Calculations on diffusion of interstitial Br in VSi2 (vanadium disilicide) (P6_222) (resting configuration: Br substituting for Si, displaced Si atom pushed off its site, maximum-diffusivity direction within the (001) plane, P_Br2 = 1 bar, dilute solution assumed, no compound formed) with r2SCAN + harmonic transition-state theory (remark: not checked against measurements; the lowest interstitial has a host atom off its site, which may take a high barrier to reach; in the undisturbed crystal it would dissolve less, bind to vacancies much more strongly and perhaps move faster; the small cell strains the saddle, raising its energy) yield a log₁₀ of the permeability Φ (atoms m⁻¹ s⁻¹) at 100 °C of -115.3, a log₁₀ of the permeability Φ (atoms m⁻¹ s⁻¹) at 400 °C of -56.5 and a log₁₀ of the permeability Φ (atoms m⁻¹ s⁻¹) at 800 °C of -29.1.

Calculations on a free-standing 1.24 nm thick (111) film of NiSi2 (Fm-3m) (12 atomic layers, both faces Si-terminated and cut 0.78 Å above the next Ni layer, with 8 N atoms/nm² adsorbed in an ordered layer on the top face, 300 K, current along [10-1], by projection on atomic spheres) with r²SCAN (remark: the adsorbed layer is unstable against desorbing as molecules) yield a proportion of the total ballistic conductance G_bal in atomic plane 12 from the top (a plane of silicon) of 8.6 %.

Calculations on a B atom (bonded to 3 Cl, and to O of the surface) of intact adsorbed BCl3 on surface-hydroxylated m-HfO2(001) (7.6 OH_br/nm²) (surface coverage 0.95 nm⁻²) with PBEsol ΔSCF on r2SCAN+rVV10 geometries (remark: not checked against measurements) yield a ΔEB(B 1s) relative to B bound to 3 Cl in BCl3(g) of -2.00 eV.

Calculations on gaseous GaCl(NMe2) (name: chloro(dimethylamido)gallium) with binary-encounter-Bethe (BEB) theory on G0W0 levels//ωB97X-D3(BJ) (remark: not checked against measurements) yield an electron energy at the peak of the ionisation cross section of 72 eV.

Calculations on C on B's site next to Mg on B's site in BN (F-43m) (charge 0, atom: N with 1 C at 1.43 Å, 2 B at 1.55 Å and 1 Mg at 1.84 Å, 1.4 Å from the defect) with HSE06 ΔSCF on r2SCAN geometries (remark: such values missed their lab check) yield a N 1s BE shift vs. pristine crystal of -0.09 eV.

Calculations on dissolved Ni in ScAl (Pm-3m) (rich limits set by the pure elements or spontaneous vacancies, ignoring other compounds) with optB86b-vdW on r2SCAN geometries (remark: the same calculation in r2SCAN missed its lab check; this route is in doubt) yield an activation energy for Al-vacancy-mediated diffusion at equilibrium under Sc-rich conditions, referenced to the most stable site of 2.55 eV and an equilibrium Ea for Al-vacancy-assisted diffusion from the ground-state site, Al-rich of 4.36 eV.

With harmonic transition-state theory on optB88-vdW//rev-vdW-DF2, we obtain for the I dissociation step SiIN(C(CH3)(NCH(CH3)2))(CH(CH3)2)(ad) → SiN(C(CH3)(NCH(CH3)2))(CH(CH3)2)(ad) + I(ad) on the Co/Si-terminated CoSi2(110) slab (remark: the same calculation in rev-vdW-DF2 missed its lab check on barriers; the barrier may be too low, as DFT didn't follow the whole path) a log10 kf(200 °C) in s⁻¹ of 10.1, a log10 kf(300 °C) in s⁻¹ of 10.6, a log10 kf(400 °C) in s⁻¹ of 10.9 and a base-10 logarithm of the per-site reverse rate constant in s⁻¹ at 300 °C and unit coverages of 3.3.

Calculations on an O atom (bonded to 1 Si at 1.59 Å and 1 Ga at 1.79 Å with an angle of 121°; 3.0 Å from the defect's centre; 1.3 Å into the amorphous SiO2 from the interface at the N face (000-1) of GaN) at an N dangling bond (backed by three Ga) with O in place of the N (charge 0; 1.0 Å into the GaN from the interface at the N face (000-1) of GaN) in a stack of SiO2 on polar GaN surfaces with HSE06 ΔSCF (remark: atoms' shifts narrowly missed their lab check; one small model of the interface) yield an O 1s binding energy shift with respect to the same atom without the defect of -0.12 eV.

With GGA-PBEsol, we obtain for the band of the umbrella of CH3 bonded to C (mixed with the wag of CH2 bonded to C and N; 2 modes per cell) at the reacting site after the step O-H* + SiMe3(NEt2) → O-SiMe2(NEt2)* + CH4 on Q³ α-cristobalite SiO2(101) surface (4.9 SiOH nm⁻²) (lateral cell size 1.6 nm²) (remark: not checked against measurements; the product may have lower forms; rough, from few k-points) an IR band intensity per simulation cell (sum over both field directions parallel to the surface) of 2.0 km/mol.

With r²SCAN, we obtain for a Ga atom (bonded to 4 O; 3.83 Å from the defect) at an O vacancy holding one H (charge -1; as H on metal; the missing O was bonded to 1 Ga and 2 Zn; nearest metals Zn at 1.5 Å, Zn at 2.1 Å, Ga at 2.7 Å, Ga at 2.9 Å and Ga at 3.4 Å) in amorphous Ga-Zn-O with Ga:Zn = 1:1 (remark: such values missed their lab check; a learned potential made the glass; metals trap two of the electrons) a gallium-71 quadrupolar coupling C_Q of 14.9 MHz and an asymmetry ηQ of the quadrupole coupling tensor of 0.17.

With LAK with a full core hole on r2SCAN geometries, we obtain for an O atom (neighbours Zn at 1.96 Å (which has 5 O), Zn at 2.00 Å (4 O), In at 2.10 Å (5 O), In at 2.35 Å (6 O)) in amorphous In-Zn-O with In:Zn = 1:5 (quenched structure 6, no defects, broadening of 1 eV, energy axis shifted so the ZnO peak matches experiment) (remark: such values missed their lab check; a learned potential made the glass) an E_onset (O K-edge, σ = 0.25 Mb) of 531.31 eV, an O K-edge XAS centroid (528–548 eV) of 538.81 eV, an O K-edge NEXAFS peak position (1st of 3) of 533.0 eV, an energy of the 2nd of 3 maxima in the oxygen K-edge X-ray absorption spectrum of 539.3 eV and an energy of the 3rd of 3 peaks in the O K-edge XAS spectrum of 543.5 eV.

Calculations on Ta_{Ga} in β-gallium oxide (at the Ga site with 6 O neighbors (average distance 2.00 Å), spin moment 0 μB in the +2 charge state and 1 μB in the +1 charge state) with r²SCAN (remark: one charge would lose its carrier to a band; such energies were too low in their lab check) yield a Franck-Condon photoionization energy for electron release from charge +1 of 0.91 eV.